ordered Cd<sub>0.5</sub>Zn<sub>0.5</sub>S<sub>0.25</sub>Te<sub>0.75</sub> (Pmm2); DFT (LDA) (remark: doubtful: it includes the strain energy of another functional's geometry); E<sub>form</sub>: -0.4 eV atom⁻¹
BiCdLi<sub>2</sub>MgSb (Pmm2); r2SCAN0; energy relative to the composition-weighted average of Li<sub>2</sub>MgCdBi<sub>2</sub> and Li<sub>2</sub>MgCdSb<sub>2</sub> in their P-4m2 forms: 2.139 meV per atom
AuCuY<sub>2</sub> (Fm-3m), with the lattice vectors of Y<sub>2</sub>CuGa; WC; electronic density of states near the Fermi level (within about 0.2 eV): 0.558 states/eV per atom; average v<sub>F</sub>: 4.392 10⁵ m/s
ordered Ga<sub>0.8</sub>Al<sub>0.2</sub>P<sub>0.8</sub>As<sub>0.2</sub> (Imm2), biaxial ε<sub>∥</sub> = +1.6%, (010) plane; BEEF-vdW; mean atomic volume: 22 Å3/atom
B2 MgSc (Pm-3m); PET-OMAD-S (machine-learned potential); mean atomic volume: 23 Å3/atom
GaSeZr (P4/nmm); DFT-PBEsol; electronic density of states near the Fermi level (within about 0.2 eV): 0.501 states/eV per atom
MoScV<sub>4</sub> (F-43m), with the lattice vectors of ScMoCr<sub>4</sub>; DFT-HSE06 (remark: without LO-TO splitting); maximum zone-center phonon frequency (no LO-TO splitting): 366 cm^-1
Cs2RuO2Cl4 (I4/mmm); MACE-MPA-0 (machine-learned potential); C<sub>44</sub>: 5.14 GPa; ν<sub>VRH</sub>: 0.298; longitudinal wave velocity of the polycrystalline aggregate: 2.472 km s⁻¹; aggregate shear-wave velocity V<sub>S</sub>: 1.326 km s⁻¹; Debye characteristic temperature from elastic data: 137.0 K
cinnabar (HgS), (11-20) in-plane biaxial strain of +1.6%, no out-of-plane cell relaxation; r2SCAN+D4+SOC; total energy per atom referenced to zero strain: 1.976 meV per atom; avg. in-plane stress (+ = tension): 0.770 GPa
1T-MnSe<sub>2</sub> (P-3m1); r2SCAN+rVV10; magnetic moment per atom: 1.0 μ_B/atom [measured: MnSe2 (P-3m1): saturation moment per atom 1.3 μB (monolayer, film, approximate, MBE-grown on GaSe-seeded GaAs)]
GaIn<sub>2</sub>P<sub>2</sub>Sb (I-4m2), under 2 GPa pressure; DFT (LDA) (remark: doubtful: the gap is so narrow that the bands may be crossed or inverted); calculated E<sub>g</sub>: 0.1 eV
ordered NaSn<sub>0.5</sub>Ge<sub>0.5</sub>Cl<sub>3</sub> (R3), uniaxially strained by -0.5% along [1-100]; DFT-PBEsol; total energy per atom referenced to zero strain: 0.023 meV per atom; axial stress under uniaxial loading (tensile positive): -0.054 GPa
ordered Sc<sub>0.5</sub>In<sub>0.5</sub>N (Pmmm); DFT (LDA); mean atomic volume: 12 Å3/atom
ordered K<sub>1.5</sub>Rb<sub>0.5</sub>GeAs<sub>2</sub> (Cm), uniaxially strained by +2% along [100]; DFT-PBEsol; frequency of the lowest Γ-point optical mode (negative values denote imaginary frequencies): 56.88 cm^-1
ordered Sn<sub>0.2</sub>Si<sub>0.8</sub> (C2/m); DFT (LDA); mean atomic volume: 22 Å3/atom
D019 Ir<sub>3</sub>Mo; DFT-HSE06 (remark: without LO-TO splitting); maximum zone-center phonon frequency (no LO-TO splitting): 216 cm^-1
CaSSe<sub>2</sub>Zn<sub>2</sub> (I-4m2); PBEsol+D3; mean atomic volume: 25 Å3/atom
CaPd<sub>2</sub>Zr (P4/mmm); DFT-r2SCAN; frequency of the lowest Γ-point optical mode (negative values denote imaginary frequencies): 89.94 cm^-1
Hg2Zn3SSe4 (R3m); DFT-r2SCAN (remark: without LO-TO splitting); maximum zone-center phonon frequency (no LO-TO splitting): 313 cm^-1
AlNiRuTi (P4mm); DFT-r2SCAN; Debye characteristic temperature from elastic data: 520.3 K
ordered In<sub>0.2</sub>Al<sub>0.8</sub>P<sub>0.6</sub>As<sub>0.4</sub> (R3m), under 4.5 GPa pressure; PET-OMAD-S+D3(BJ) (machine-learned potential); mean atomic volume: 21 Å3/atom
MgBe5S2Te4 (P3m1); DFT-HSE06 (remark: without LO-TO splitting); maximum zone-center phonon frequency (no LO-TO splitting): 618 cm^-1
GePbY (Pm); rev-vdW-DF2; calculated E<sub>g</sub>: 0.0 eV
O<sub>2</sub>RbSc (P6<sub>3</sub>/mmc), uniaxially strained by +2% along [1-100]; PET-OMAD-S (machine-learned potential); frequency of the lowest Γ-point optical mode (negative values denote imaginary frequencies): 66.47 cm^-1
TaW3CN3 (Pmm2); DFT-PBEsol (remark: without LO-TO splitting); maximum zone-center phonon frequency (no LO-TO splitting): 671 cm^-1
CuAuF4 (C2/m); r2SCAN+rVV10; magnetic moment per atom: 0.0 μ_B/atom
Au<sub>2</sub>SbZn (R3m); DFT-PBEsol; frequency of the lowest Γ-point optical mode (negative values denote imaginary frequencies): 72.45 cm^-1
Si<sub>4</sub>SrY (I-4m2); WC; electronic density of states near the Fermi level (within about 0.2 eV): 0.359 states/eV per atom
CuGaS<sub>2</sub> (Cc); rSCAN; calculated E<sub>g</sub>: 1.2 eV [measured: CuGaS2 (I-42d): band gap 2.33 eV]
HgNi<sub>2</sub>Sc<sub>3</sub> (P4/mmm), with the lattice vectors of Sc<sub>3</sub>Ni<sub>2</sub>Zn; DFT-PBEsol; mean nearest-neighbour (NN) spacing: 2.707 Å; mean bond length between the Hg site and its 14 nearest neighbours: 3.049 Å
ordered SeIBr<sub>0.25</sub>Cl<sub>0.75</sub> (P1); DFT (LDA) (remark: doubtful); effective mass of electrons: 0.46 mₑ
FeNi<sub>4</sub> (I4/m); SevenNet-0 (machine-learned potential) (remark: without LO-TO splitting); maximum zone-center phonon frequency (no LO-TO splitting): 264 cm^-1